First-principles data

- (2×1) reconstruction of clean Si(001), band of the rock of CH3 bonded to Si (mixed with the wag of SiH2 bonded to C and Si; 2 modes per cell) at the reacting site after the step SiH3CH3(g) → SiH2CH3* + H* (at the two atoms of one dimer (bare Si and bare Si)), simulation cell of 2.4 nm²: rev-vdW-DF2 (remark: the product may have lower forms) intensity-weighted band centre (harmonic) 839 cm^-1
- clean (0001) surface of the β polymorph of Si3N4, band of the C-H stretch of CH2 bonded to C and N (the highest in wavenumber of 3 such; 2 modes per cell) at the reacting site after the step Hf(NEtMe)4 → Hf(NEtMe)3* + NEtMe*, simulation cell of 1.5 nm²: r2SCAN+rVV10 (remark: such values missed their lab check in r2SCAN+rVV10; the product may have lower forms) intensity-weighted band centre (harmonic) 3098 cm^-1, anharmonic wavenumber ν̃_anh (Morse approximation) 2967 cm^-1, harmonic wavenumber after deuteration (H → D) 2292 cm^-1
- 4H-silicon carbide, interstitial N atom (N(i)), 4H polytype, charge -1, C1 symmetry, local vibrational mode: the highest of 2, an asymmetric C-N-Si stretch: DFT (r2SCAN) ν_harm 1310 cm^-1, harmonic vibrational frequency with the defect's ¹⁴N replaced by ¹⁵N 1282 cm^-1, ω_harm (one ¹²C → ¹³C, 1.44 Å from defect N) 1297 cm^-1
- wurtzite aluminum nitride, N self-interstitial adjacent to an interstitial H atom (N(i)–H(i)), charge -2, Cs symmetry, local vibrational mode: the highest of 4: HSE06 at r2SCAN's lattice harmonic wavenumber for a supercell of 72 lattice sites with single-k-point sampling 1799 cm^-1